Simulation summary

CoFe, (010) film, about 10 Å thick ({110} on the underlying cubic axes); PBE; N(E) within ~0.2 eV of E_F: 0.837 states/eV per atom; spin polarization around the Fermi energy: -59.98 %; largest single-site spin moment (m_max): 2.857 Bohr magnetons
indium lead telluride InPb4Te5 [I4/mmm]; PBEsol; N(E) within ~0.2 eV of E_F: 0.162 states/eV per atom
TiSSe [P3m1], sheet, thickness 1 layer; MS2; N(E) within ~0.2 eV of E_F: 0.201 states/eV per atom
intermetallic MnFe2Ni3 [P2/m]; PBEsol; N(E) within ~0.2 eV of E_F: 0.947 states/eV per atom; spin polarization around the Fermi energy: 16.24 %; largest single-site spin moment (m_max): 2.516 Bohr magnetons
Fe2Co3 [I4/mmm], (001) surface, 14.2 Å film; PW91; N(E) within ~0.2 eV of E_F: 0.652 states/eV per atom; spin polarization around the Fermi energy: -57.82 %; largest single-site spin moment (m_max): 2.783 Bohr magnetons
Zr2BC [R-3m], (10-10) surface, 5.8 Å film; AM05; N(E) within ~0.2 eV of E_F: 0.672 states/eV per atom
hafnium niobium nitride Hf2NbN3 [Immm], (001) facet, slab thickness = 14.2 Å; revPBE; N(E) within ~0.2 eV of E_F: 0.429 states/eV per atom
cerium iron silicide CeFeSi [P4/nmm]; PBE (remark: doubtful); N(E) within ~0.2 eV of E_F: 1.419 states/eV per atom; spin polarization around the Fermi energy: 50.01 %
intermetallic LiAg2Cd [P4/mmm]; PBE; N(E) within ~0.2 eV of E_F: 0.306 states/eV per atom; mean magnitude of the group velocity on the Fermi surface: 10.28 10⁵ m/s
(110) intermetallic NbPt2 surface [Immm], slab thickness = 9.1 Å; PBEsol; N(E) within ~0.2 eV of E_F: 0.626 states/eV per atom
(100) intermetallic TiAl surface [P4/nmm], slab thickness = 5.6 Å; LDA; N(E) within ~0.2 eV of E_F: 1.000 states/eV per atom
(001) intermetallic RuRh surface [C2/m], slab thickness = 16.5 Å; rev-vdW-DF2; N(E) within ~0.2 eV of E_F: 1.281 states/eV per atom